Simulation summary

In2TeSe (P-3m1), sheet, 2 layers by DFT-LDA => directional harmonic mean hole mass ⟨1/mh*⟩⁻¹ 1.444 m0
ordered ZrSe0.5S1.5 (Pm) by HSE03 => calculated band gap 1.24 eV
chalcopyrite MgSiAs2 (I-42d) by PET-OMAD-S (machine-learned potential) => bulk modulus B0 60 GPa
MgCd2S2Te (11-20) surface (P3m1), thickness t = 6.4 Å by HSE06 hybrid DFT => ionization energy 6.03 eV
melilite-type Sr2CoGe2O7, substitutional Cu impurity at the Co site (CuCo), site fraction 1/4 by DFT (PBEsol) => unit cell dimension a 8.141 Å, c-axis length 5.307 Å, average distance from the impurity site to the 4 nearest atoms 2.010 Å, relative change in volume per atom 0.251 %
K2Na3AuO4 (C2/m), neutral vacant Na site (VNa) (site 1 of 2), simulation box of 30 atoms by HSE06 hybrid DFT => calculated widest gap in the density of states around EF 2.669 eV, calculated energy gap between occupied and unoccupied states 0.028 eV, total spin moment per cell 1 μ_B, largest on-site spin moment 0.169 μ_B
BaTi2AlO6 (Cm) by HSE06 hybrid DFT => calculated widest gap in the density of states around EF 1.898 eV, calculated energy gap between occupied and unoccupied states 1.718 eV, largest on-site spin moment 0.750 μ_B
CoRhCu2Al4 (Cmm2) by HSE06 hybrid DFT => calculated band gap 0.00 eV